Simulation summary

According to r2SCAN+rVV10, a (110) slab of half-Heusler BiLaPd has a surface energy σ of 1.1 J/m2.
According to DFT (r2SCAN), a (101) slab of NO₂PtRh (No. 14) has a surface energy σ of 1.7 J/m2.
According to DFT (PBE), a (100) slab of antiperovskite OSnSr₃ (No. 221) has a surface energy σ of 0.7 J/m2.
According to r2SCAN+rVV10, the (40-3) surface of ZrSeS (C2/m) (remark: may be polar) has a surface energy σ of 0.3 J/m2.
At the r2SCAN+rVV10 level, the (001) surface of Cs2Cu(SH)S (P21/m) shows a surface energy σ of 0.2 J/m2.
At the DFT (r2SCAN) level, a (101) slab of Rh-In-Sn compound RhInSn (No. 139) shows a surface energy σ of 0.9 J/m2.
According to DFT (r2SCAN), a (011̄2) slab of Al₃C₄ScSi (No. 156) (remark: may be polar) has a surface energy σ of 2.0 J/m2.
At the DFT (PBE) level, the (101) surface of Mn2B (I4/mcm) shows a surface energy σ of 3.0 J/m2.
According to r2SCAN+rVV10, a (112̄0) slab of delafossite AgCoO₂ (No. 166) (no spin) has a surface energy σ of 1.9 J/m2.
At the r2SCAN+rVV10 level, a (111) slab of Ni-In compound NiIn₂ (No. 225) (no spin) shows a surface energy σ of 1.2 J/m2.
At the r2SCAN+rVV10 level, a (0001) slab of actinium nitride (AcN) (No. 186) (remark: may be polar) shows a surface energy σ of 0.9 J/m2.
According to DFT (r2SCAN), a (100) slab of baddeleyite-type NNbO has a surface energy σ of 1.3 J/m2.
At the r2SCAN+rVV10 level, a (102) slab of thorium phosphide (ThP₂) (No. 62) (another cut) shows a surface energy σ of 1.3 J/m2.
At the DFT (r2SCAN) level, the (0001) surface of Lu5Ir3 (P63/mcm) (another cut) shows a surface energy σ of 1.2 J/m2.
At the r2SCAN+rVV10 level, the (101) surface of α-cristobalite SiO2 (P41212) shows a surface energy σ of 1.7 J/m2. In the lab, SiO2 (phase not stated) shows a mean surface energy of 0.2577 J/m² (powder, filler surface in air, sum of dispersion and polar components, gravimetric wetting measurement).
At the r2SCAN+rVV10 level, the (01-12) surface of CaAlSiH (P3m1) (remark: may be polar) shows a surface energy σ of 1.1 J/m2.
At the r2SCAN+rVV10 level, a (112) slab of Y-Au compound YAu₂ (No. 139) shows a surface energy σ of 1.4 J/m2.
At the DFT (r2SCAN) level, a (0001) slab of hafnium sulfide (Hf₂S) (No. 194) (another cut) shows a surface energy σ of 2.0 J/m2.
According to DFT (PBE), the (111) surface of BiO2 (Fm-3m) (remark: perhaps lowered by a distortion) has a surface energy σ of 0.3 J/m2.
At the DFT (PBE) level, a (202̄1) slab of lanthanum silicide (LaSi₂) (No. 191) shows a surface energy σ of 0.8 J/m2.
According to DFT (r2SCAN), a (110) slab of GaLiN₄Si₂ (No. 121) (another cut) (remark: may be polar) has a surface energy σ of 2.9 J/m2.
At the DFT (r2SCAN) level, a (001) slab of cristobalite-type NOP (No. 24) shows a surface energy σ of 1.4 J/m2.
At the DFT (r2SCAN) level, a (101) slab of platinum phosphide (PtP₂) (No. 58) shows a surface energy σ of 1.3 J/m2.
According to DFT (PBE), a (101̄2) slab of hcp Rh (No. 194) has a surface energy σ of 2.3 J/m2.
At the r2SCAN+rVV10 level, the (010) surface of PtGeAs (Pbca) shows a surface energy σ of 1.5 J/m2.
At the r2SCAN+rVV10 level, a (101) slab of cesium zinc oxide (Cs₂Zn₅O₆) (No. 115) (remark: may be polar) shows a surface energy σ of 0.7 J/m2.
According to r2SCAN+rVV10, a (001) slab of cesium ruthenium rhodium phosphide (Cs₂Ru₃Rh₃P₅) (No. 44) has a surface energy σ of 0.5 J/m2.
At the DFT (PBE) level, a (001) slab of potassium thorium telluride (KTh₂Te₆) (No. 38) (another cut) shows a surface energy σ of 0.3 J/m2.
At the r2SCAN+rVV10 level, a (110) slab of Sc-Cu-Al compound ScCu₂Al (No. 225) shows a surface energy σ of 1.8 J/m2.
At the DFT (r2SCAN) level, a (116) slab of platinum silicide (Pt₅Si₂) (No. 140) shows a surface energy σ of 1.9 J/m2.
According to DFT (PBE), a (0001) slab of C14 Laves phase Tc₂Y has a surface energy σ of 1.8 J/m2.
According to r2SCAN+rVV10, the (100) surface of orthorhombic Ca2Si (Pnma) has a surface energy σ of 0.8 J/m2.